First-principles data

We ran PET-OMAD-S (machine-learned potential) on BaCa2S3 (space group Immm) (remark: without LO-TO splitting) and found that its highest phonon wavenumber at q = 0 (without LO–TO splitting) is 305 cm⁻¹.
When AuCu2Zn (space group I4/mmm) is calculated with GGA-PBEsol, the elastic stiffness c13 is 140.9 GPa, the elastic stiffness c33 is 181.7 GPa, the elastic stiffness c44 is 57.89 GPa, the isotropically averaged Drude plasma energy is 8.705 eV, the in-plane Drude plasma frequency is 8.597 eV and the c-axis Drude plasma frequency is 8.917 eV.
When PdPt5Fe2 (space group I4/mmm, tetragonal) is calculated with r2SCAN+rVV10 (remark: not the ground state), the ΔHf is -0.3 eV per atom.
We ran TASK on Cs2RbIrO6 (space group Fm-3m, cubic) (remark: doubtful) and found that its direction-averaged hole mass mh (harmonic mean) is 8.143 mₑ.
When Ba2H3Br (space group P-3m1, trigonal) is calculated with DD-RSH-CAM, the calculated lowest direct band-gap energy E_dir is 4.298 eV.
When CaPtAgGe2 (space group F222, orthorhombic) (with the lattice vectors of SrPtAgGe2) is calculated with GGA-PBEsol, the D(E) averaged from about 0.2 eV below to about 0.2 eV above EF is 0.469 states/eV per atom.
We ran GGA-PBEsol on double perovskite La2FeCoO6 (space group R-3, rhombohedral) and found that its ΔHf is -2.4 eV per atom.
We ran DD-PBE0 on AuAgCl6 (space group R-3, rhombohedral) (-1.5% isotropic strain within the (0001) plane) (remark: doubtful: the step to a band edge, which was taken from another method's bands, may not hold here) and found that its calculated band gap is 1.3 eV.